formula & space group & system & theory & remark & result \\
\hline
rhombohedral Zn$_3$Sr & R-3m, rhombohedral & (11-20) slab, slab thickness = 4.3 Å & PBEsol & - & E$_{surf}$ 0.9 J/m2 \\
orthorhombic W$_3$SeS & Cmcm, orthorhombic & - & HSE06 & doubtful: it includes the strain energy of another functional's geometry & energy relative to the composition-weighted average of W$_3$S$_2$ and W$_3$Se$_2$ in their I4/mmm forms 13.72 meV atom⁻¹ \\
rutile IrO$_2$ & - & Ru atom occupying an Ir lattice site (Ru$_\text{Ir}$), 1-in-8 replacement & OFR2 & doubtful: it includes the strain energy of another functional's geometry & substitution energy -1.0 eV \\
Ni6Ge2Si & P-62m & (10-10) surface, 22.2 Å film & r2SCAN & doubtful: it includes the strain energy of another functional's geometry & E$_{surf}$ 1.9 J/m2 \\
ZrAu5Ag2 & I4/mmm & - & r2SCAN & - & D(E) averaged from about 0.4 eV below to about 0.4 eV above E$_F$ 0.361 states/eV per atom \\
monoclinic PtHf$_3$S$_8$ & P2/m, monoclinic & freestanding sheet, 1 ML & HSE06+D3(BJ) & - & CBM effective mass 0.55 m_e \\
tetragonal Mo$_7$Nb & P4/mmm, tetragonal & Ta atom occupying a Nb lattice site (Ta$_\text{Nb}$), 1-in-4 replacement & HSE06 & doubtful: it includes the strain energy of another functional's geometry & substitution energy -0.2 eV \\
monoclinic CdAg$_2$SiSSe$_3$ & Cm, monoclinic & - & r2SCAN+D3(BJ)-ATM & - & atomic volume 24 Å3/atom \\
Hf2TiSnS8 & C2/m & sheet, 1 layer & optB88-vdW & - & CBM effective mass 0.37 m_e \\
cubic MoTa$_7$ & Im-3m, cubic & neutral vacancy on the Ta sublattice (V$_\text{Ta}$) (next to 8 Ta), supercell size: 32 atoms & r2SCAN & - & D(E) averaged from about 0.4 eV below to about 0.4 eV above E$_F$ 1.089 states/eV per atom \\
Hf$_4$C$_3$N & - & (110)-oriented film, ~11 Å slab cut parallel to {100} of the cubic parent structure, with O occupying the outermost C sites & PBEsol & - & mean nearest-neighbour (NN) spacing 2.190 Å; thickness between the outermost atoms 9.283 Å; substituent–host nearest-neighbor distance in the film 2.296 Å \\
Co3Ag2Cu3 & Cm & neutral Co vacancy (next to 5 Ag, 2 Co and 5 Cu), 24-atom cell & HISS & - & D(E) averaged from about 0.4 eV below to about 0.4 eV above E$_F$ 0.243 states/eV per atom; electron spin polarization in an energy window around E$_F$ -13.60 %; total magnetic moment per cell 15.69 μ_B; largest single-site spin moment (m$_{max}$) 1.998 μ_B \\
monoclinic Fe$_3$Si$_4$ & C2/m, monoclinic & (010) slab, slab thickness = 5.4 Å & MS1 & doubtful & vacuum work function 4.5 eV \\
trigonal RhCs$_2$F$_6$ & P-3m1, trigonal & - & OFR2 & - & magnetic moment per atom 0.1 μ_B/atom \\
YPdGe2 & C2/m & Au substituting for Pd, 1 in 8 & HSE06 & doubtful: the cells may differ in a second way, such as a distortion that only some of them made, so their differences needn't come from the stated change & substitution energy 1.2 eV \\
rhombohedral Ni$_2$Se$_3$ & R-3c, rhombohedral & (0001) slab, slab thickness = 10.4 Å & PET-OMat-S (machine-learned potential) & - & E$_{surf}$ 0.1 J/m2 \\
rhombohedral Ni$_2$CoTi$_2$Si$_{10}$ & R-3m, rhombohedral & neutral Ti on the Si site (Ti$_\text{Si}$) (next to 1 Ni, 3 Si and 3 Ti), 45-site supercell, all Δμ = 0 relative to the elemental phases & PBEsol & - & energy of formation 1.5 eV \\
Ta6Al7 & - & (10-11) film, about 13 Å thick, with Ga for the outermost Al & r2SCAN & - & D(E) averaged from about 0.2 eV below to about 0.2 eV above E$_F$ 0.573 states/eV per atom \\
Zn3Hg2Se2Te3 & Imm2 & - & r2SCAN & - & E$_f$ -0.5 eV per atom \\
tetragonal Ni$_3$Rh$_4$Ge & I4/mmm, tetragonal & (100) slab, slab thickness = 7.6 Å & PBEsol & - & mean nearest-neighbour (NN) spacing 2.478 Å; slab thickness d between the centres of the outermost atoms 5.934 Å; shortest interatomic distance 2.429 Å \\
monoclinic NiNb$_2$Ge$_2$ & C2/m, monoclinic & (001) slab, slab thickness = 8.2 Å & r2SCAN & - & D(E) averaged from about 0.2 eV below to about 0.2 eV above E$_F$ 0.485 states/eV per atom \\
HfO2 & Pca21 & Y substituting for Hf, 12.5% Y & BEEF-vdW & - & total magnetic moment per cell 0.999 μ_B; largest single-site spin moment (m$_{max}$) 0.164 μ_B \\
rhombohedral Ni$_2$PdPt & R-3m, rhombohedral & (11-20) slab, slab thickness = 6.6 Å & PBEsol & - & E$_{surf}$ 2.1 J/m2 \\
BaAgSeF & P4/nmm & - & HSE06 & - & a 4.363 Å; unit-cell parameter c 9.518 Å; theoretical density 6.291 g/cm3; mean nearest-neighbour (NN) spacing 2.714 Å; shortest interatomic distance 2.652 Å \\